formula  space group  theory  enthalpy of formation [eV per atom]
Rh$_4$Sb$_3$AsSe$_4$  #146  hybrid DFT (HSE06)  -0.77